DFT results

Formula, Case, Theory, Remark, Result
methylated a-SiO2 (SiOCH model) with 2.8 Si-CH3 and 1.4 OH per nm², "reaction C8H18O3P* + H2 → OctPO3H2 + H* at a full inhibitor layer of octylphosphonic acid (bound by OctPO3H2 + OH* → PC8H18O3* + H2O; 0.7 per nm²), surface cell area 1.45 nm², p = 10 Pa", transition-state theory on rev-vdW-DF2//r²SCAN+rVV10, r2SCAN+rVV10 missed its lab check on layers' densities and losses; crowded by its periodic images; one patch of a glass that a learned potential made; the slab may have a lower form, "log10(net TOF / s⁻¹) at 150 °C, without competing reactions -14.2; log10(net TOF / s⁻¹) at 250 °C, without competing reactions -10.9; log10(net TOF / s⁻¹) at 350 °C, without competing reactions -8.7; log10(net TOF / s⁻¹) at 450 °C, without competing reactions -7.1"
amorphous Al2O3 with 7.2 OH per 100 Å² of surface, "reaction OH* + ethanedithiol → C2H5S2* + H2O (ethanedithiol = 1,2-ethanedithiol), surface cell area 1.11 nm², p = 10 Pa", transition-state theory on optB88-vdW//r²SCAN+rVV10, r2SCAN+rVV10 missed its lab check on sticking probabilities; one patch of a glass that a learned potential made; the slab has a lower form, "log10(net TOF / s⁻¹) at 150 °C, without competing reactions 2.7; log10(net TOF / s⁻¹) at 250 °C, without competing reactions 1.8; log10(net TOF / s⁻¹) at 350 °C, without competing reactions 1.1; log10(net TOF / s⁻¹) at 450 °C, without competing reactions 0.6"
bare Mo(110), "reaction Mo(MeCp)(CO)2(NO) → O* + C8H7MoNO2* (Mo(MeCp)(CO)2(NO) = dicarbonyl(methylcyclopentadienyl)(nitrosyl)molybdenum) at a full inhibitor layer of bis(dimethylamino)dimethylsilane (bound by SiMe2(NMe2)2 → SiC6H17N2* + ½ H2; 2.0 per nm²), less one molecule per cell,, 1.54 nm² cell, gas at 10 Pa", transition-state theory on rev-vdW-DF2//r²SCAN+rVV10, "not checked against measurements; from a constrained structure, not a true saddle; with estimated vibrations", "log10(net TOF / s⁻¹) at 150 °C, without competing reactions 4.2; log10(net TOF / s⁻¹) at 250 °C, without competing reactions 4.2; log10(net TOF / s⁻¹) at 350 °C, without competing reactions 4.1"
bare Si(100) in the p(2×2) buckled-dimer reconstruction, "reaction PCl3 → PCl2* + Cl*, surface cell area 1.18 nm², p = 10 Pa", transition-state theory on rev-vdW-DF2//r²SCAN+rVV10, this method missed its lab check on sticking probabilities; an upper limit; no saddle was found, "log10(net TOF / s⁻¹) at 150 °C, without competing reactions 4.3; log10(net TOF / s⁻¹) at 250 °C, without competing reactions 4.3; log10(net TOF / s⁻¹) at 350 °C, without competing reactions 4.3; log10(net TOF / s⁻¹) at 450 °C, without competing reactions 4.2"
a-Si3N4 surface bearing 4.3 NH2 groups and 4.3 NH groups per nm², "reaction triazole → C2H2N3* + H* (by N-H scission, opening one of the surface's Si-N bonds; triazole = 1,2,4-triazole), surface cell area 1.16 nm², p = 10 Pa", transition-state theory on ωB97M-V//r²SCAN+rVV10, "r2SCAN+rVV10 missed its lab check on sticking probabilities; a lower path may exist; an unconfirmed saddle; its edge-sharing tetrahedra may be unusually reactive; one patch of a glass that a learned potential made; the product can fall back, so it assumes a further step that takes 1 s; the slab has a lower form; with estimated vibrations", "log10(net TOF / s⁻¹) at 150 °C, without competing reactions -3.0; log10(net TOF / s⁻¹) at 250 °C, without competing reactions -5.0; log10(net TOF / s⁻¹) at 350 °C, without competing reactions -6.4; log10(net TOF / s⁻¹) at 450 °C, without competing reactions -7.4"
bare Cu(111), "reaction HfCl4 → HfCl3* + Cl* at a full inhibitor layer of butanethiol (bound by BuSH → C4H9S* + ½ H2; 6.1 per nm²), 1.48 nm² cell, gas at 10 Pa", transition-state theory on rev-vdW-DF2//r²SCAN+rVV10, "not checked against measurements; a higher saddle may lie on the way; a product has no bond to the surface, and might desorb; an inhibitor lifts off the surface, over an unknown barrier; includes a rearrangement of the surface; the inhibitors move aside, over an unknown barrier; with estimated vibrations", "log10(net TOF / s⁻¹) at 150 °C, without competing reactions -24.5; log10(net TOF / s⁻¹) at 250 °C, without competing reactions -19.8; log10(net TOF / s⁻¹) at 350 °C, without competing reactions -16.6"
bare Ru(0001) surface, "reaction Hf(OtBu)4 → Hf(OtBu)3* + OtBu* (Hf(OtBu)4 = tetrakis(tert-butoxo)hafnium) at a full inhibitor layer of butylphosphonic acid (bound by BuPO3H2 → PC4H10O3* + ½ H2; 5.7 per nm²), less one molecule per cell,, surface cell area 1.57 nm², p = 10 Pa", transition-state theory on rev-vdW-DF2//r²SCAN+rVV10, "not checked against measurements; a surface atom is drawn up, over an unknown barrier; from a constrained structure, not a true saddle; the final products' energy is unknown; the reference layer relaxed to a lower form; with estimated vibrations", "log10(net TOF / s⁻¹) at 150 °C, without competing reactions -94.0; log10(net TOF / s⁻¹) at 250 °C, without competing reactions -77.1; log10(net TOF / s⁻¹) at 350 °C, without competing reactions -65.5"
bare W(110) surface, "reaction HfCp(NMe2)3 → C11H22HfN3* + H* (by C-H scission; HfCp(NMe2)3 = (cyclopentadienyl)tris(dimethylamido)hafnium) at a full inhibitor layer of trichloro(propyl)silane (bound by Si(nPr)Cl3 → SiC3H7* + 3 Cl*; 1.3 per nm²), less one molecule per cell,, surface cell area 1.48 nm², p = 10 Pa", transition-state theory on optB88-vdW//r²SCAN+rVV10, "not checked against measurements; an unconfirmed saddle; the inhibitors move aside, over an unknown barrier; with estimated vibrations", "log10(net TOF / s⁻¹) at 150 °C, without competing reactions 4.1; log10(net TOF / s⁻¹) at 250 °C, without competing reactions 4.1; log10(net TOF / s⁻¹) at 350 °C, without competing reactions 4.0"
"hydroxylated m-ZrO2(-111), bridging OH coverage 4.5 nm⁻²", "reaction O-H* + Mo(NMe2)4 → O-Mo(NMe2)3* + HNMe2 (Mo(NMe2)4 = tetrakis(dimethylamido)molybdenum), surface cell area 1.33 nm², p = 10 Pa", transition-state theory on r²SCAN+rVV10, this method missed its lab check on sticking probabilities; a lower path may exist; includes a rearrangement of the surface; its electronic state is in doubt, "log10(net TOF / s⁻¹) at 150 °C, without competing reactions 3.9; log10(net TOF / s⁻¹) at 250 °C, without competing reactions 3.0; log10(net TOF / s⁻¹) at 350 °C, without competing reactions 1.6; log10(net TOF / s⁻¹) at 450 °C, without competing reactions 0.6"
amorphous TiO2 with 4.1 OH per 100 Å² of surface, "reaction [C5H7O2]* + HfCl4 → Cl* + [C5H7O2]HfCl3* at a full inhibitor layer of acetylacetone (enol) (bound by Hacac + OH* → C5H7O2* + H2O; 2.0 per nm²), less one molecule per cell,, surface cell area 1.46 nm², p = 10 Pa", transition-state theory on HSE06-D3(BJ)//r²SCAN+rVV10, "not checked against measurements; from a constrained structure, not a true saddle; one patch of a glass that a learned potential made; the product can fall back, so it assumes a further step that takes 1 s; with estimated vibrations", "log10(net TOF / s⁻¹) at 150 °C, without competing reactions -6.0; log10(net TOF / s⁻¹) at 250 °C, without competing reactions -4.9; log10(net TOF / s⁻¹) at 350 °C, without competing reactions -4.1"
amorphous HfO2 with 6.7 OH per 100 Å² of surface, "reaction O-H* + SiMe2(nBu)(NMe2) → O-SiMe2(nBu)* + HNMe2 (SiMe2(nBu)(NMe2) = butyl(dimethylamino)dimethylsilane), surface cell area 1.19 nm², p = 10 Pa", transition-state theory on r²SCAN+rVV10, this method missed its lab check on sticking probabilities; crowded by its periodic images; one patch of a glass that a learned potential made, "log10(net TOF / s⁻¹) at 150 °C, without competing reactions -2.3; log10(net TOF / s⁻¹) at 250 °C, without competing reactions -2.7; log10(net TOF / s⁻¹) at 350 °C, without competing reactions -2.9; log10(net TOF / s⁻¹) at 450 °C, without competing reactions -3.1"
bare TiN(100) surface, "reaction MoO2Br2 → MoO2Br* + Br* at a full inhibitor layer of butanethiol (bound by BuSH → C4H9S* + ½ H2; 5.6 per nm²), less one molecule per cell,, surface cell area 1.78 nm², p = 10 Pa", transition-state theory on optB88-vdW//r²SCAN+rVV10, "not checked against measurements; from a constrained structure, not a true saddle; its electronic state is in doubt; other bonds change too; the inhibitors move aside, over an unknown barrier; the reference layer relaxed to a lower form; the top may be a constrained point on the way into the layer; with estimated vibrations", "log10(net TOF / s⁻¹) at 250 °C, without competing reactions -1.8; log10(net TOF / s⁻¹) at 400 °C, without competing reactions -1.6; log10(net TOF / s⁻¹) at 550 °C, without competing reactions -2.0"